crystal & system & theory & remark & photon energy at which the O K-edge absorption cross section first reaches 0.25 Mb [eV] & centroid energy of the O K-edge absorption spectrum between 528 and 548 eV [eV] & position of the 1st of 3 absorption peaks at the O K edge [eV] & position of the 2nd of 3 oxygen K-edge absorption peaks [eV] & E_peak (O K-edge absorption, peak 3 of 3) [eV] \\
\hline
InGaZnO4 (amorphous) & O atom (neighbours Ga at 1.84 Å (which has 4 O), Zn at 2.00 Å (4 O), Zn at 2.10 Å (5 O), Zn at 2.22 Å (5 O)), quenched sample no. 5, free of defects, convolved with a 1 eV broadening function, energies calibrated on the observed peak of ZnO & r2SCAN with a full core hole & such values missed their lab check; a learned potential made the glass & 532.36 & 538.53 & 534.6 & 541.9 & 545.8 \\